triclinic IrWO₅ in P1̄ was studied in r2SCAN+rVV10 (remark: the magnetic order is undecided), where its maximum magnetic moment on an individual atom equals 0.32 μ_B, its net magnetization equals 0.00 T, its absolute value of the spin polarization at EF equals 0.00 % and its energy gain of the FM state over the most stable alternative spin configuration equals -1 meV per magnetic atom. YB2C2 in P4/mbm was studied in r2SCAN, where its magnetic moment per atom equals 0.00 μ_B/atom. monoclinic MgBeAlNbN₄ in Pc was studied in r2SCAN, where its rigidity modulus equals 82 GPa and its E-modulus equals 212 GPa. Within r2SCAN+U, triclinic Ni₂Sc₂O₅ in P1̄ is found to have a magnetic moment per atom of 0.00 μ_B/atom.